Crystal; Symmetry; Method; Shear elastic modulus [GPa]; Modulus of elasticity in tension [GPa]
trigonal CsSc₃Te₄; P-3m1, trigonal; r2SCAN meta-GGA; 23; 59
tetragonal ordered BeGe₀.₅Si₀.₅P₂; I-4, tetragonal; r2SCAN meta-GGA; 73; 175
Ca3MgO; Pm-3m; r2SCAN meta-GGA; 26; 66
HgZn13Ga2Al2S16Cl8; P-4; r²SCAN+rVV10; 20; 51
CuBe2P2N5; C2221; r2SCAN meta-GGA; 147; 364
Pd6InBi11; Cm; r2SCAN meta-GGA; 18; 50
monoclinic TiSeS; P2₁/m, monoclinic; r²SCAN+rVV10; 26; 62
triclinic Ta₇Te₄Se₉; P1, triclinic; r²SCAN+rVV10; 42; 102
LiCuO2; Cmcm; r2SCAN meta-GGA; 43; 112
monoclinic Mg₇Nb₁₈O₃₆; Pm, monoclinic; DFT (PBEsol); 74; 187
CsRb3MgBr6; R-3c; r²SCAN+rVV10; 8.3; 21.3
orthorhombic K₂LaSb₃O₁₀; Pnn2, orthorhombic; r2SCAN meta-GGA; 55; 140
Sc6Zr2N7; Fm-3m; r2SCAN meta-GGA; 152; 365
V4CdC2; P-3m1; r2SCAN meta-GGA; 91; 232
orthorhombic Bi₂MgO₆; Pbcn, orthorhombic; r2SCAN meta-GGA; 66; 170
hexagonal CsNa₂CaPt₆B₂; P6/mmm, hexagonal; r2SCAN meta-GGA; 39; 103
tetragonal Ti₄Os₅Si; P4/mmm, tetragonal; DFT (PBEsol); 143; 366
monoclinic NaH₂PO₄; P2₁/c, monoclinic; r2SCAN meta-GGA; 20; 51
orthorhombic La₂LuGa₄AlO₁₂; Ibca, orthorhombic; r2SCAN meta-GGA; 85; 218
triclinic Cs₂WO(O₂)F₄; P1, triclinic; r²SCAN+rVV10; 10; 28
tetragonal SrAg₂Si₂; I4/mmm, tetragonal; r²SCAN+rVV10; 49; 122
trigonal KSc₂₉Zr₆As₂₈Te₁₄; P-3, trigonal; r2SCAN meta-GGA; 17; 41
GeSBrCl; Pna21; r2SCAN meta-GGA; 4; 9
Tm2Hf2O7; Ama2; r2SCAN meta-GGA; 99; 250